First-principles data

| crystal | case | functional | remark | result |
|---|---|---|---|---|
| a free-standing (-101) film of 8 cation layers cut from monoclinic (P21/c) HfO2 | with 3 NH3 taken up on each face per 35 Å² cell | r2SCAN+rVV10 | not checked against measurements; some molecules are loosely bound and turn easily; sensitive to the arrangement of H | average net cation charge from Bader analysis in cation layer 7, counted from the termination with the higher vacuum level 2.65 e; average net cation charge from Bader analysis in cation layer 8, counted from the termination with the higher vacuum level 2.61 e |
| a free-standing (110) film of 8 cation layers cut from monoclinic (P21/c) Hf0.5Zr0.5O2 | Hf and Zr in alternate planes, bare | r2SCAN+rVV10 | not checked against measurements | average net cation charge from Bader analysis in cation layer 7, counted from the termination with the higher vacuum level 2.64 e; average net cation charge from Bader analysis in cation layer 8, counted from the termination with the higher vacuum level 2.58 e |
| substrate-free ZrO2 film with a thickness of 8 cation layers, cut parallel to the (111) plane of the polar Pca21 crystal | Ps along c, 1 × (F⁻ adsorbed on the + face, F replacing O on the − face) per cell of area 46 Å² | r2SCAN+rVV10 | not checked against measurements | mean Bader charge of the cations in cation layer 7 from the face the polarization points toward 2.68 e; mean Bader charge of the cations in cation layer 8 from the face the polarization points toward 2.66 e |